boundary diffusion of La in fcc Rh along the Σ11 (113)[1-10] symmetric tilt boundary by RPBE (remark: the same calculation in r2SCAN missed its lab check) => energy of the substitutional La above the most stable state of La there 0.77 eV, energy of the pair of substitutional La and a vacancy on Rh sites above the most stable state of La there 0.00 eV